Computed values

## Mg5Ag9 (Cm)
LDA results
cell volume per atom: 16.6 Å³ per atom